First-principles data

HSE06 predicts that RhPd5 [P4/mmm] has a calculated band gap of 0.00 eV.
HSE06+D3(BJ) gives ordered GeS0.5Se1.5 [Cm] a calculated band gap of 1.74 eV.
HSE12+SOC predicts that ordered Hf0.75Zr0.25C [P-6m2] has a calculated band gap of 0.00 eV.
r²SCAN-L predicts that hexagonal Mn3Ge [P63/mmc] (+2.4% biaxial strain in the (0001) plane, other dimensions held) has a calculated band gap of 0.00 eV. Measurements on unstrained Mn3Ge (phase not stated) find a band gap of 0 eV (a metal, no gap).